Calculations on the reaction O-H* + Ta(NtBu)(NEt2)3 → O-Ta(NtBu)(NEt2)2* + HNEt2 (first ligand exchange) on monoclinic HfO2(001) with a bridging hydroxyl coverage of 7.6 OH/nm² (1.06 nm² surface cell) with ωB97M-V//r2SCAN+rVV10 (remark: r2SCAN+rVV10 missed its lab check on barriers; a lower path may exist; the path ends above the lowest product, and the step's own rise may be far lower) yield an overall reaction barrier, maximum energy rise from any state to a subsequent state, including product desorption of 1.30 eV.

Calculations on Mg on C's site next to N on C's site in C (Fd-3m) (charge 0, spin 1/2, about Cs symmetry) with PBEsol on HSE06 geometries (remark: not a gapped ground state in this method) yield a combined contribution of all carbon atoms to the net spin magnetisation of 0.93 electrons, a combined contribution of all magnesium atoms to the net spin magnetisation of 0.07 electrons and a combined contribution of all nitrogen atoms to the net spin magnetisation of 0.00 electrons.

Calculations on O interstitial in amorphous In-Ga-O (In:Ga = 1:5) (site average) with HSE06 (relaxed in HSE06) (remark: a learned potential made the glass; not checked against measurements, and a related check on crystals missed) yield an effective U of the defect of -0.87 eV.

Calculations on F at the Σ5(001) twist GB in fcc Ir (replacing Ir, 1.35 solute atoms per nm²) with PBEsol + spin-orbit coupling + Landauer transport (remark: the same calculation in r2SCAN missed its lab check on pure metals' clean boundaries; may not be converged) yield a ΔRA relative to the clean boundary of 0.048 fΩ m², a RA product of 0.660 fΩ m², an average electron reflection coefficient of 55.9 % and a G/A (Landauer) of 0.8476 ×10¹⁵ S/m².

With DFT-r2SCAN, we obtain for a F interstitial complexed with B substituting for C (F_i–B_C) in 4H-SiC (4H polytype, charge +2, Cs symmetry, atom: the defect's F, with 1 B and 2 Si as neighbours) an Einstein frequency along the stiffest axis (all other atoms fixed) of 652 cm-1, a second-highest vibrational wavenumber from the single-atom partial Hessian (all other atoms frozen) of 319 cm-1 and an Einstein wavenumber along the softest principal axis (all other atoms fixed) of 263 cm-1.

With DFT-r2SCAN, we obtain for the 180-degree domain wall lying in (010) in ferroelectric Pca21 ZrO2 (wall model: tetragonal pattern reversed, polar layers in register (local Pbca symmetry), ε_biaxial = -3% across the polar axis) (remark: not checked against measurements) a σ_DW of -72.2 mJ/m², an E_b for whole-wall migration by one step, oxygen staying within its cation tetrahedron of 355.8 mJ/m² and a polarization step across the wall, oxygen staying in its cation tetrahedron of 125.6 μC cm⁻².

With ωB97M-V//ωB97X-D3(BJ), we obtain for the gas-phase protolysis YCp3 + N2H4 → Y(NH2NH)Cp2 + CpH a ratio of the Eckart tunneling-corrected to the uncorrected rate constant for the highest TS at 100 °C of 1.7, a ratio of the Eckart tunneling-corrected to the uncorrected rate constant for the highest TS at 200 °C of 1.4, a ratio of the Eckart tunneling-corrected to the uncorrected rate constant for the highest TS at 300 °C of 1.3 and a ratio of the Eckart tunneling-corrected to the uncorrected rate constant for the highest TS at 400 °C of 1.2.

With ωB97M-V/SMD//B3LYP-D4, we obtain for Si(OH)3–CH3 + H3O⁺(aq) (Si–C acid hydrolysis, low-k OSG cluster model) (4 additional explicit water molecules, 1 M etchant, dissociative pathway) (remark: this method missed its lab check; no saddle was found, so a constrained structure stands in for it; probably too high, as the hydronium must stay beside the bond) a Gibbs free energy at 25 °C of the 3rd activated complex (Si-O bond making plus 2 hydrogen transfers) minus that of the isolated reactants of 143.6 kJ mol⁻¹.

With r2SCAN ΔSCF on r2SCAN+rVV10 geometries, we obtain for a surface Sn atom (bonded to 5 O, and to O of the adsorbate; 1.5 Å below the adsorbate-free surface's top heavy atom; one of 2 alike) beside reacted HCOOH (split into CHO2 (on Sn) and H (on O)) on clean rutile-SnO2(110) slab (adsorbed at an areal density of 0.78/nm²) (remark: its lab check passed, but had no case like this; other products may be lower) a Sn 3d5/2 chemical shift referenced to the substrate's own Sn 3d5/2 line of 0.37 eV, an initial-state component of the Sn 3d5/2 binding energy shift with respect to the substrate line of 0.20 eV and a Sn 3d5/2 core-level shift from the substrate line (final-state part only) of 0.17 eV.

Calculations on the gas-phase ligand exchange PtH2(CH3)Cp + SiH4 → PtH3Cp + SiH3CH3 with PBE0-D3(BJ)//ωB97X-D3(BJ) (remark: not checked against measurements) yield a ΔH of reaction at 298 K of -68.3 kJ mol⁻¹.

With DD-RSH-CAM, we obtain for Ag substituting for Cd (Ag_Cd) in Mg3CdTe4 (P-43m, #215) (alloy with an ordered atomic arrangement) (remark: this charge state isn't settled) a nearest-neighbour distance d_NN of Ag (neighbour: Te), charge +2 of 2.65 Å, a silver displacement from the lattice site in the +2 charge state of 1.02 Å, a nearest-neighbour distance d_NN of Ag (neighbour: Te), charge 0 of 2.80 Å, a silver displacement from the lattice site in the 0 charge state of 0.06 Å, a nearest-neighbour distance d_NN of Ag (neighbour: Te), charge -1 of 2.83 Å and a silver displacement from the lattice site in the -1 charge state of 0.01 Å.

Calculations on an O atom (bonded to 3 Zn; to 1 In and 3 Zn without the defect; 2.14 Å from the defect) at interstitial H (charge -1; as a hydroxyl; nearest metals In at 2.6 Å, Zn at 2.7 Å, In at 2.7 Å, Zn at 2.9 Å and Zn at 2.9 Å) in a-InZnO (In:Zn = 1:3) with DFT-r2SCAN (remark: not checked against measurements; a learned potential made the glass; it may ionize in a larger cell; metals trap two of the electrons, and in HSE06 such forms are almost never as stable as charge +1; includes a lasting rearrangement of the glass; without the cell's charged background, about 0.2 eV higher per unit of positive charge; with the core hole its sign may differ) yield an initial-state contribution to the O 1s binding energy shift from the average over O atoms in the defect-free film of -0.59 eV and a change in the atom's initial-state O 1s binding energy on introducing the defect of -0.80 eV.

Calculations on an O atom (bonded to 2 In and 2 Zn; to 1 In and 2 Zn without the defect; 2.72 Å from the defect) at interstitial H (charge -1; as H on metal; nearest metals Zn at 1.7 Å, Zn at 1.7 Å, In at 3.2 Å, In at 3.2 Å and Zn at 3.5 Å) in amorphous In-Ga-Zn-O (In:Ga:Zn = 2:1:2) with LAK on r2SCAN geometries (remark: such values missed their lab check; a learned potential made the glass; usually not the lowest form at this charge) yield a ¹⁷O C_Q of -1.95 MHz.

Calculations on the homogeneous gas-phase protolytic reaction between Nb(NH2)Cl4 and NH3 producing Nb(NH2)2Cl3 and HCl with ωB97M-V//ωB97X-D3(BJ) (remark: this method missed its lab check on transition metals' reaction enthalpies) yield a ΔH of reaction at 298 K of 41.1 kJ mol⁻¹, a Gibbs free energy change for the reaction at 100 °C and 1 bar of 40.0 kJ mol⁻¹, a Gibbs free energy change for the reaction at 200 °C and 1 bar of 39.3 kJ mol⁻¹, a Gibbs free energy change for the reaction at 300 °C and 1 bar of 38.3 kJ mol⁻¹ and a Gibbs free energy change for the reaction at 400 °C and 1 bar of 37.1 kJ mol⁻¹.

Calculations on an ordered monolayer of the carboxylic acid C19H38O2 (R-COOH → RCOO* + ½ H2, R = octadecyl) on bare Re(0001) (3.81 molecules per nm², 1 per cell) with optB88-vdW on rev-vdW-DF2 geometries (remark: not checked against measurements; noisy by about 0.05 eV) yield a work function of the unfunctionalized surface of 5.26 eV.

Calculations on H interstitial in amorphous Sn-Zn-O (Sn:Zn = 1:1) (155-atom supercell, sample 2) with DFT-HSE06 (remark: a learned potential made the glass; not checked against measurements; the RPA puts such levels lower in energy) yield an E_CBM − ε(+1/-1), each charge state in its own ground-state site of -0.55 eV.